Computed values

Task: estimate the DD-r²SCAN result for Zn on Ga's site next to interstitial Be in wurtzite GaN (space group P63mc) (in its lowest form at each charge) (remark: not checked against measurements).
Answer: relaxation volume in charge state +1 with the Fermi level at the valence band maximum 6.5 Å^3, Ω_rel for q = +1 with EF at the conduction-band minimum 12.5 Å^3, gradient of formation energy against tensile biaxial strain, (001) plane, charge +1, p-type limit (EF at VBM) -89 meV/%, lowest slope of formation energy vs. tensile strain among defect orientations, uniaxial stress along [100], charge +1, Fermi level at the valence band maximum -33 meV/% and max. dE_f/dε over orientations (uniaxial stress ∥ [100], tensile ε > 0, q = +1, EF = E_VBM) -23 meV/%